Simulation summary

Crystal  Symmetry  Case  Theory  Result  expt.
Y3Rh2Ge  Pnma  -  DFT (r2SCAN)  density 6.80 g/cm³; cohesive energy 5.33 eV/atom; states at Fermi level 0.512 per eV per atom  -
rutile-type RuO2  -  -  DFT-PBEsol  density 7.17 g/cm³; energy above competing phases -193 meV/atom; states at Fermi level 0.57 per eV per atom  density = 6970 kg/m³ (tetragonal, 298 K)
CoNi  P-3m1  -  DFT-PBEsol  density 9.40 g/cm³; energy above competing phases 22 meV/atom; states at Fermi level 1.13 per eV per atom  -
Ba3CaSi2O8  P-3m1  -  DFT (r2SCAN)  density 4.95 g/cm³; energy above competing phases -9 meV/atom; cohesive energy 6.16 eV/atom  -
In3Nb3W3N8  P3  NSP calculation  DFT (r2SCAN)  density 9.43 g/cm³; cohesive energy 5.88 eV/atom; states at Fermi level 0.342 per eV per atom  -
Na4CdOF4  I4/mmm  -  DFT (r2SCAN)  density 4.00 g/cm³; energy above competing phases 11 meV/atom; cohesive energy 3.78 eV/atom  -
Sc3Si4Bi3  P4/mmm  -  r2SCAN+rVV10  density 6.64 g/cm³; energy above competing phases 251 meV/atom; cohesive energy 4.24 eV/atom; states at Fermi level 0.45 per eV per atom  -
HgV2O6  Pbcn  -  r2SCAN+rVV10  density 6.55 g/cm³; energy above competing phases 24 meV/atom; cohesive energy 5.16 eV/atom  -
Pt2Ga2Te5  P-3m1  NSP calculation  r2SCAN+rVV10  density 8.03 g/cm³; cohesive energy 3.83 eV/atom; states at Fermi level 0.139 per eV per atom  -
MgNb2Si  Fmm2  -  DFT (r2SCAN)  density 5.53 g/cm³; energy above competing phases 62 meV/atom; cohesive energy 5.24 eV/atom; states at Fermi level 0.58 per eV per atom  -
MnGa3O6  P1  -  r2SCAN+U  density 5.57 g/cm³; energy above competing phases 15 meV/atom  -
Au2VSb  P-1  -  r2SCAN+rVV10  density 12.24 g/cm³; energy above competing phases 67 meV/atom; cohesive energy 3.92 eV/atom; states at Fermi level 0.44 per eV per atom  -
BaCo2SnN2  P-1  -  DFT (r2SCAN)  density 6.01 g/cm³; energy above competing phases 81 meV/atom; states at Fermi level 0.55 per eV per atom  -
Ni3AlSn  Pm  -  DFT (r2SCAN)  density 7.93 g/cm³; energy above competing phases 40 meV/atom; cohesive energy 4.52 eV/atom; states at Fermi level 0.53 per eV per atom  -
Y2CuO4  I4/mmm  -  r2SCAN+U  density 5.88 g/cm³; energy above competing phases 37 meV/atom  -
HgBe4Se5  Cmc2_1  -  r2SCAN+rVV10  density 5.52 g/cm³; energy above competing phases 42 meV/atom; cohesive energy 3.74 eV/atom  -